Computed values

With PBEsol, we obtain for YbMn2Ge2 (space group I4/mmm) (remark: doubtful) a density of states within about 0.2 eV of the Fermi energy of 1.403 states/eV per atom.

With r2SCAN+rVV10, we obtain for CaCu8As4(101) surface (space group I4/m) (t_film = 7.1 Å) a density of states within about 0.2 eV of the Fermi energy of 0.416 states/eV per atom.

With r2SCAN, we obtain for MgYAl4(100) surface (space group Immm) (t_film = 4.5 Å) a density of states within about 0.2 eV of the Fermi energy of 0.612 states/eV per atom.

Calculations on Nb5W4 (space group I4/mmm) with vdW-DF3-opt1 yield a density of states within about 0.2 eV of the Fermi energy of 0.754 states/eV per atom.

With PBEsol, we obtain for the (001) surface of TaW2Mo8 (space group C2/m) (5.9 Å film) a density of states within about 0.2 eV of the Fermi energy of 1.060 states/eV per atom.

With HSE06, we obtain for Sr2Ag2NiO2Se2(100) surface (space group I4/mmm) (t_film = 4.0 Å) a density of states within about 0.2 eV of the Fermi energy of 0.170 states/eV per atom, a spin polarisation of the electronic states near the Fermi level of -53.18 % and a maximum local spin moment of 1.470 μB.

Calculations on Pd7GaAs2 (space group I4/mmm) with PBEsol yield a density of states within about 0.2 eV of the Fermi energy of 0.345 states/eV per atom, a G_VRH of 55.07 GPa, a Hill-averaged Young's modulus of 149.2 GPa, an elastic tensor component C11 of 224.7 GPa, an elastic tensor component C12 of 149.7 GPa and an elastic tensor component C13 of 145.1 GPa.

Calculations on a (10-10) film of Fe3Ga (about 13 Å thick, with titanium in place of the outermost iron) with PBEsol (remark: doubtful) yield a density of states within about 0.2 eV of the Fermi energy of 0.858 states/eV per atom, a spin polarisation of the electronic states near the Fermi level of -25.29 % and a maximum local spin moment of 2.195 μB.